Computed values

## Na3USb3Se8 (R-3m, rhombohedral)
r2SCAN+rVV10 results
net spin moment: 0.00 Bohr magnetons per atom

## La2AgSb (P4/mmm)
r2SCAN+rVV10 results
net spin moment: 0.21 Bohr magnetons per atom